Calculated properties

| formula | space group | system | theory | remark | formation enthalpy [eV] |
|---|---|---|---|---|---|
| SrMg2Sb2 | P-3m1, No. 164 | neutral Sb_Mg, 30-atom supercell, referenced to the pure elements | GGA-PBE | doubtful | 2.29 |
| MoSeTe | Cm, No. 8 | neutral V_Mo (next to 1 Se and 5 Te), 24-atom supercell, referenced to the pure elements | MACE-MPA-0 (machine-learned potential) | doubtful: it includes the strain energy of another functional's geometry | 2.45 |